Simulation summary

Calculations on tetragonal P42/nmc Hf0.5Zr0.5O2 (epitaxial constraint: polar phase (111), biaxial strain 0%, orientation of lowest energy for this phase, 1 SQS, Hf16Zr16O64) with HSE06 on r2SCAN+rVV10 geometries (remark: not checked against measurements) yield a computed energy band gap of 5.9 eV.
Calculations on w-AlN:B with B at 8.33% of cation sites (film orientation (0001), biaxial strain +3%, one Al44B4N48 SQS, switching path: uniform, via layered hexagonal) with HSE06 on r2SCAN+rVV10 geometries yield a computed energy band gap (at the transition state) of 4.6 eV.
With PBEsol, we obtain for polar orthorhombic ZrO2 whose cation sites are 12.5% Gd and 6.25% Ge, with 3.12% of the O sites vacant to compensate (stress-free, Zr26Gd4Ge2O62 SQS supercell, one configuration) (remark: not checked against measurements; the polar phase is strongly distorted; 4f levels left out) a computed energy band gap (counting any defect levels) of 3.7 eV.
Calculations on ZrO2:Cr (Pca2₁, 6.25% cation-site substitution, 1.56% of O sites vacant for charge balance) (stress-free, single Zr30Cr2O63 special quasirandom structure, lowest-barrier path found without constraints for polarization reversal in 32 formula units) with HSE06 on r2SCAN+rVV10 geometries (remark: the saddle is unconfirmed) yield a computed energy band gap (at the transition state) of 3.6 eV.
Calculations on perovskite BaTiO3:Zr (6 Zr_Ti per 8 f.u.) (stress-free P4mm structure, one SQS configuration) with HSE06 on r2SCAN+rVV10 geometries (remark: not checked against measurements; its symmetry isn't settled) yield a computed energy band gap of 4.3 eV.
With HSE06 on r2SCAN+rVV10 geometries, we obtain for wurtzite AlN with Zn on 8.33% of the cation sites and Si on 8.33% of the cation sites ((0001) film at -2% biaxial strain, one quasi-random Al40Zn4Si4N48 cell, lowest unconstrained path found for polarization reversal in 48 formula units) a computed energy band gap (at the transition state) of 4.5 eV.
Calculations on non-polar orthorhombic (Pbcn) Hf0.75Zr0.25O2 with uncompensated vacancies on 3.12% of the O sites (stress-free, Hf24Zr8O62 SQS supercell, one configuration) with HSE06 on r2SCAN+rVV10 geometries (remark: not checked against measurements) yield a computed energy band gap (counting any defect levels) of 1.8 eV.
With HSE06 on r2SCAN+rVV10 geometries, we obtain for anatase TiO2 with 2 Nd for Ti and 1 O vacancy in 8 formula units (lowest arrangement found, stress-free, space group P1) (remark: not checked against measurements; the anatase cell is probably only metastable; the anatase cell is partly reconstructed; 4f levels left out) a computed energy band gap of 4.1 eV.
Calculations on wurtzite GaN with Y on 16.7% of the cation sites (stress-free, one quasi-random Ga40Y8N48 cell) with HSE06 on r2SCAN+rVV10 geometries (remark: this method missed its lab check) yield a computed energy band gap (counting any defect levels) of 3.2 eV.
Calculations on In+Nb co-substituted ZrO2 with the tetragonal P42/nmc structure (cation-site fractions: 12.5% In, 12.5% Nb) (stress-free, Zr24In4Nb4O64 SQS supercell, one configuration) with HSE06 (remark: not checked against measurements; the tetragonal cell is distorted, and is tetragonal only on average) yield a computed energy band gap (counting any defect levels) of 5.1 eV.
With HSE06 on r2SCAN+rVV10 geometries, we obtain for ZrO2:Al (Pca2₁, 6.25% cation-site substitution, 1.56% of O sites vacant for charge balance) (film orientation (111), +1% biaxial strain, Zr30Al2O63 simulation cell, one quasi-random structure) (remark: not checked against measurements) a computed energy band gap (counting any defect levels) of 5.1 eV.
With HSE06 on r2SCAN+rVV10 geometries, we obtain for polar orthorhombic (Pca21) ZrO2 with Y on 6.25% of the cation sites and compensating vacancies on 1.56% of the O sites, with the dopants filling adjacent cation planes in turn, normal to the polar phase's b axis (stress-free, Zr30Y2O63 cell, uniform polarization reversal with the polar and spacer layers swapping roles) a computed energy band gap (at the transition state) of 5.2 eV.